Computed values

As migration in bulk fcc Cu was studied in DFT-r2SCAN (remark: this method missed its lab check), where its activation energy for migration of the As–vacancy pair on Cu sites equals 0.80 eV.